DFT results

- Bi2MnAlO6 (R3): PET-OMat-S (machine-learned potential) (remark: doubtful: the cell and its end members may not have kept one structure) energy of mixing from BiAlO3 and BiMnO3 in the R3c structure 35.41 meV/atom